Compound & Case & Method & Remark & Isotropic hyperfine coupling to arsenic-75 [MHz] & b(⁷⁵As) (anisotropic hf term, A∥ = a + 2b) [MHz] \\
\hline
zinc blende gallium arsenide & As-H pair (As$_{\mathrm{Ga}}$–H$_{\mathrm{i}}$), charge 0, spin 1/2, about C3v symmetry, nucleus: As with 3 Ga at 2.45 to 2.46 Å and 1 As at 2.52 Å, with the most spin, mean of 3 alike & DD-PBE0 on HSE06 geometries & this charge is never the stable one; the isotropic part lacks core polarization & 110 & 57.8 \\